Calculated properties

| formula | symmetry | method | remark | result |
|---|---|---|---|---|
| La3Ti4O12 | Amm2 | DFT-PBE | - | magnetic moment per atom 0.00 μB per atom |
| Th3NpO8 | R-3m | DFT-r2SCAN | the magnetic order is undecided | magnetic moment per atom 0.25 μB per atom |
| Be3B11C2 | Cm | DFT-r2SCAN | - | electronic density of states at the Fermi level N(EF) 0.149 per eV per atom |
| Lu₃H₂Te₃F | P6̄m2 | r2SCAN+rVV10 | - | volumetric mass density 9.14 g/cm³; cohesive energy per atom 4.71 eV per atom |
| Ar2AgBiF6 | Fm-3m | DFT-r2SCAN | - | calculated direct band gap 0.20 eV |
| chalcopyrite AIS | - | r2SCAN+rVV10 | - | E_f -0.55 eV per atom |
| Cs2UO2Cl4 | C2/m | DFT-r2SCAN | - | modulus of rigidity (G) 6 GPa; Young's modulus 16 GPa |
| Ba₃Y₂Th₃O₁₂ | P3̄m1 | DFT-HSE06 | - | calculated direct band gap 3.86 eV |